Simulation summary

| crystal | symmetry | method | C44 [GPa] | Poisson's ratio (Voigt–Reuss–Hill average) |
|---|---|---|---|---|
| α-MgCl2 | R-3m | PET-OMat-S+D3(BJ) (machine-learned potential) | 8.35 | 0.251 |